DFT results

crystal; symmetry; method; onset of direct absorption at 1 per μm [eV]; theoretical onset above band gap [eV]; onset of direct absorption at 10 per μm [eV]; direct absorption at 589 nm [per μm]; efficiency of an ideal solar cell 0.5 μm thick by direct absorption [%]
C10H10Cl4CuN2S; P-1; r²SCAN+rVV10 shifted to the HSE06 gap; 2.98; 0.03; 4.51; 0.00; 2.6